Computed values

## Zr9S2(001) on top of YSb(100)
r²SCAN+rVV10 results
work of separation: 1.96 J/m^2
minimum distance across the interface d_min: 2.90 Å
contact potential: -0.425 eV

## RbErO2(10-14) covered by NdHg(110)
r²SCAN+rVV10 with HSE06 band edges results
remark: this method failed a lab check: a barrier's change between two metals on one substrate; 4f levels left out
n-type Schottky barrier: 0.908 eV
p-type Schottky barrier: 4.18 eV

## interface between MnRu and Al2O3
r²SCAN with HSE06 band edges results
remark: a learned potential made the glass; doubtful
p-type Schottky barrier: 4.08 eV

## CuAu3(100) on top of CuBS2(110)
r²SCAN+rVV10 results
minimum distance across the interface d_min: 2.11 Å
interfacial dipole energy: 0.152 eV

## Ag2ZnSnS4(103) on top of RbCaF3(110)
r²SCAN+rVV10 results
work of separation: 0.705 J/m^2
minimum distance across the interface d_min: 2.02 Å
interfacial dipole energy: 0.958 eV

## Pm-3m RuAl(110) on P4mm BaTiO3(100)
r²SCAN+rVV10 results
minimum distance across the interface d_min: 1.92 Å
interfacial dipole energy: 0.227 eV

## I4/mmm Ba2SnO4(001) on P41212 TeO2(101)
r²SCAN+rVV10 with HSE06 band edges results
VBO (Ba2SnO4 relative to TeO2): -0.000544 eV
CBO (Ba2SnO4 relative to TeO2): 0.296 eV

## Li(110) on top of PdCoO2(0001), lattice match 4
r²SCAN+rVV10 results
work of separation: 5.27 J/m^2
minimum distance across the interface d_min: 1.90 Å
contact potential: -4.58 eV

## Ba2CuO3 (space group No. 71), (001) face
r²SCAN results
ionization potential: 2.03 eV

## Y4Mg3O9 (space group No. 155)
r²SCAN results
formation energy: -3.28 eV/atom

## AlGaN2(100) [wurtzite (11-20)] on top of SiO2(101) [P41212]
r²SCAN+rVV10 results
minimum distance across the interface d_min: 1.72 Å

## LaScO3–4H-SiC interface
dielectric-dependent PBE0 results
remark: a learned potential made the glass
calculated Eg of the dielectric: 5.46 eV

## In0.625Ga0.375As/In0.3125Al0.1875Ga0.5As interface (substrate: In0.375Al0.625As(001))
HSE06 + spin-orbit coupling results
CBO (In0.3125Al0.1875Ga0.5As relative to In0.625Ga0.375As): 0.367 eV
VBO (In0.625Ga0.375As relative to In0.3125Al0.1875Ga0.5As): 0.172 eV
calculated Eg(In0.625Ga0.375As): 0.557 eV
calculated Eg(In0.3125Al0.1875Ga0.5As): 1.10 eV

## P2/c InNbO4(010) on I-42d CuInSe2(101)
r²SCAN+rVV10 with HSE06 band edges results
VBO (InNbO4 relative to CuInSe2): -2.56 eV
CBO (InNbO4 relative to CuInSe2): 1.56 eV

## BaTe2(112) on top of PtS(101)
r²SCAN+rVV10 results
work of separation: 1.46 J/m^2
minimum distance across the interface d_min: 2.60 Å
interfacial dipole energy: -1.70 eV

## TmN(100) covered by Cu(111), lattice match 2
r²SCAN+rVV10 with HSE06 band edges results
remark: this method failed a lab check: a barrier's change between two metals on one substrate; 4f levels left out
n-type Schottky barrier: -0.132 eV
p-type Schottky barrier: 1.07 eV

## Ca3AsN(100)/SnO2(110) heterostructure
r²SCAN+rVV10 with HSE06 band edges results
VBO (Ca3AsN relative to SnO2): 3.21 eV
CBO (Ca3AsN relative to SnO2): 1.99 eV

## Fm-3m Ni(111) on P63/mmc MoSe2(0001)
r²SCAN+rVV10 results
minimum distance across the interface d_min: 2.27 Å
interfacial dipole energy: 0.262 eV

## Pnnm FeP2(010) on R-3m CuInO2(11-20)
r²SCAN+rVV10 with HSE06 band edges results
VBO (FeP2 relative to CuInO2): 0.0321 eV
CBO (FeP2 relative to CuInO2): -0.0404 eV

## P-6m2 NbN(10-10) on Cmcm CaPtO3(011), fit 2
r²SCAN+rVV10 with HSE06 band edges results
remark: this method failed a lab check: a barrier's change between two metals on one substrate
n-type Schottky barrier: 1.59 eV
p-type Schottky barrier: 1.52 eV

## Pm-3m NdHg(110) on C2/c Ta6S(10-1)
r²SCAN+rVV10 results
work of separation: 2.64 J/m^2
minimum distance across the interface d_min: 2.79 Å
contact potential: -0.491 eV

## P6/mmm YGa2(11-20) on R-3m Pt3Te4(0001)
r²SCAN+rVV10 results
work of separation: 1.35 J/m^2
minimum distance across the interface d_min: 2.65 Å
contact potential: -0.413 eV

## Re(0001) on top of Ba3As2O8(0001)
r²SCAN+rVV10 results
minimum distance across the interface d_min: 2.46 Å
interfacial dipole energy: 3.91 eV

## ML PtTe2/W(100) interface
r²SCAN+rVV10 results
remark: the sheet didn't stay whole
unrelaxed work of separation W_sep: 3.12 J/m^2
interlayer distance: 2.16 Å
WF of the contact: 4.20 eV
vacuum-level shift ΔE_vac upon sheet adsorption: 0.497 eV